Task: estimate the PBEsol+DMFT result for TiCuSb (space group I4/mmm).
Answer: largest screened d-shell local moment in the paramagnetic phase 0.200 μB, largest instantaneous d-shell magnetic moment 1.709 μB and QP mass enhancement 1.215

Task: estimate the WC result for Nb5Ru3(110) surface (space group P4/mmm) (9.0 Å film).
Answer: electronic DOS in a window of about ±0.2 eV centered on the Fermi energy 0.963 states/eV per atom

Q: What does AK13 give for Sb replacing Pb in PbTi3O7 (space group P2_1/m) (1 in 4)?
A: The theoretical largest energy gap near the Fermi level is 2.541 eV and the theoretical gap between the highest occupied and lowest unoccupied levels is 0.000 eV.

Task: estimate the r²SCAN result for Zr2TiNbN4 (space group P-6m2).
Answer: electronic DOS in a window of about ±0.4 eV centered on the Fermi energy 0.367 states/eV per atom

Q: What does LDA give for Li substituting for Zn (site 2 of 2) in MgZn2O3 (space group P21/m) (1 in 8) (remark: doubtful: it includes the strain energy of another functional's geometry)?
A: The substitution energy is 0.22 eV.

Q: What does PBEsol give for the (010) surface of KNaPdS2 (space group Cmc21) (22.0 Å film)?
A: The ionisation energy is 3.61 eV.

Task: estimate the PBEsol result for a (110) film of CV2 (about 7 Å thick, with Ti for the outermost V).
Answer: WF 2.82 eV

Q: What does rev-vdW-DF2 give for ZnGaSnSb3 (space group Imm2)?
A: The electronic DOS in a window of about ±0.2 eV centered on the Fermi energy is 0.054 states/eV per atom.

Task: estimate the PBEsol result for Mo replacing Ti (site 1 of 6) in Ti2CN (space group P3m1) (1 in 24).
Answer: electronic DOS in a window of about ±0.4 eV centered on the Fermi energy 0.335 states/eV per atom

Q: What does r²SCAN give for the (11-20) surface of SrHOCl (space group P63mc) (8.2 Å film)?
A: The conduction band minimum below the vacuum level is 1.21 eV.

Task: estimate the r2SCAN+rVV10+SOC result for Zr substituting for Ca (4-fold site) in Ca5Pd2 (space group P-1) (1 in 20).
Answer: electronic DOS in a window of about ±0.4 eV centered on the Fermi energy 0.669 states/eV per atom

Q: What does HSE06 give for α-sodium monouranate(100) surface (5.7 Å film)?
A: The ionisation energy is 6.43 eV.